- rhombohedral nickel subselenide, -0.5% biaxial strain in the (0001) plane: PBEsol strain normal to the (0001) plane 0.354 %
- WMoSe4 (space group P-6m2), +1.2% shear strain between [1-100] and [11-20]: GFN1-xTB (tight binding) energy relative to the unstrained cell 0.555 meV/atom, shear stress 0.759 GPa
- InGa3N4 (space group P3m1): PBE formation energy -0.2 eV per atom
- Li3PSeS3 (space group Ama2): MACE-MPA-0+D3(BJ) (machine-learned potential) shear modulus (Hill average) 11.72 GPa, Young's modulus (Hill average) 31.57 GPa, highest zone-centre vibration of the computed cell 519.6 cm⁻¹, energy relative to the Cm order 1.854 meV/atom